Crystal & Case & Theory & Remark & Nearest N neighbour distance from the Ag solute [Å] & Nearest Mo neighbour distance from the Ag solute [Å] & Nearest Si neighbour distance from the Ag solute [Å] & Bader charge of the Ag solute [e] & Volume of the Voronoi polyhedron around the Ag solute [Å3] \\
\hline
Ag at the coincidence interface of Mo(110) with β-Si3N4(0001) & most stable site, one solute atom per 1.05 nm², matched at 15:2 surface cells, rotated by 19.5°, Si3N4 strained by 3.6% and 1.5% & r²SCAN & an idealized interface, with no sites tried inside the Si3N4 & 2.74 & 2.76 & 3.01 & -0.25 & 18.3 \\